DFT results

We ran HSE06 on the As_O defect in wurtzite zinc oxide (P6_3mc, No. 186) (charge 0, spin 1/2, about Cs symmetry, nucleus: Zn with 3 O at 1.95 to 1.97 Å and 1 As at 2.33 Å, 2.33 Å from the atom with the most spin, mean of 2 alike) (remark: the isotropic part lacks core polarization) and found that its isotropic ⁶⁷Zn hyperfine coupling a is 13.4 MHz and its axial ⁶⁷Zn hyperfine coupling b (A∥ = a + 2b) is 4.69 MHz.